First-principles data

crystal  space group  system  functional  result
ordered Ga0.5Al0.5Sb  Pmm2, No. 25  -  PBEsol  E_f -0.11 eV atom⁻¹
Sc5Ni  C2/m, No. 12  at 2 GPa  LDA  DOS near EF (about ±0.2 eV) 1.379 states/eV per atom